| Formula | Case | Method | Remark | Result |
|---|---|---|---|---|
| gaseous TeH(SiMe3)⁻ | doublet, anion of: hydrido(trimethylsilyl)tellurium | ωB97X-D3(BJ) | the ion is at best metastable | energy of zero-point vibrations 3.115 eV |
| single silver atom on the (0001) face of ruthenium | - | r2SCAN+rVV10 | this method missed its lab check on barriers; the program warned about an electronic state | adatom migration barrier for hopping in the most favorable direction 0.070 eV |
| gas-phase reaction SiI3N(C(CH3)(NCH(CH3)2))(CH(CH3)2) → CH3CH(CH3)NC(CH3)NC(CH3)CH3 + SiHI3 | - | ωB97M(2)//PBE0-D3(BJ) | the same calculation in ωB97M-V missed its lab check on main-group barriers | enthalpy barrier at 298 K for one step 212.9 kJ mol⁻¹ |
| gas-phase dissociative ionization e⁻ + As(OMe)3 → As(OMe)2 + OCH3⁺ (rearranged) + 2 e⁻ | - | ωB97M-V//ωB97X-D3(BJ) | not checked against measurements | thermochemical reaction threshold ΔE(0 K) 10.44 eV |